Computed values

When tetragonal Hf2Ge(101) on top of rhombohedral RbTmO2(10-11) is calculated with r²SCAN+rVV10 with HSE06 band edges (remark: this method failed a lab check: a barrier's change between two metals on one substrate; 4f levels left out), the electron barrier is 0.31 eV and the hole barrier is 4.80 eV.
When NbCr2 on 3C-SiC(001) is calculated with r²SCAN with HSE06 band edges (remark: this method failed its lab check), the electron barrier is 0.43 eV and the hole barrier is 1.80 eV.
We ran r²SCAN+rVV10 with HSE06 band edges on tetragonal TiAl(001) on top of orthorhombic GeAsSe(001) (remark: this method failed a lab check: a barrier's change between two metals on one substrate) and found that its electron barrier is 1.12 eV and its hole barrier is 1.16 eV.
When substitutional Ru on the Ni site at the NiGe(001)/Ge(001) interface (1.03×10¹⁴/cm²) is calculated with HSE06 (remark: the Fermi level reaches a band edge; an idealized interface; the same calculation in r2SCAN failed its lab check), the electron barrier is 0.75 eV and the hole barrier is -0.01 eV.
We ran r²SCAN+rVV10 with HSE06 band edges on cubic Ir(100) on top of rock-salt LiF(100) (remark: this method failed a lab check: a barrier's change between two metals on one substrate) and found that its electron barrier is 6.54 eV and its hole barrier is 5.31 eV.
We ran r²SCAN+rVV10 with HSE06 band edges on Pnnm Zr2Se(100) on Fd-3m La2Hf2O7(110) (remark: this method failed a lab check: a barrier's change between two metals on one substrate) and found that its electron barrier is 1.91 eV and its hole barrier is 4.00 eV.
We ran r²SCAN with HSE06 band edges on PdCoO2/AlP(110) (remark: this method failed a lab check: a barrier's change between two contacts on one III–V crystal; this method failed a lab check: a barrier's change between two nitrides or other such compounds on Si or Ge) and found that its electron barrier is 0.70 eV and its hole barrier is 1.56 eV.
We ran r²SCAN+rVV10 with HSE06 band edges on the Nb(110)/corundum-type Al2O3(0001) interface and found that its electron barrier is 3.97 eV.
When tetragonal ZrSiS(001) on top of triclinic In4Sn3O12(001) is calculated with r²SCAN+rVV10 with HSE06 band edges (remark: this method failed a lab check: a barrier's change between two metals on one substrate), the electron barrier is -0.37 eV and the hole barrier is 3.15 eV.
When tetragonal TaTe4(100) on top of cubic GaAs(110) is calculated with r²SCAN+rVV10 with HSE06 band edges (remark: this method failed a lab check: a barrier's change between two metals on one substrate), the electron barrier is 0.67 eV and the hole barrier is 0.63 eV.
When Ru on AlSb(001) is calculated with r²SCAN with HSE06 band edges (remark: this method failed a lab check: a barrier's change between two contacts on one III–V crystal; this method failed a lab check: a barrier's change between two nitrides or other such compounds on Si or Ge), the electron barrier is 0.94 eV and the hole barrier is 0.63 eV.
We ran r²SCAN+rVV10 with HSE06 band edges on orthorhombic V2B3(010) on top of 4H SiC(10-10) (remark: this method failed a lab check: a barrier's change between two metals on one substrate) and found that its electron barrier is 1.43 eV and its hole barrier is 1.71 eV.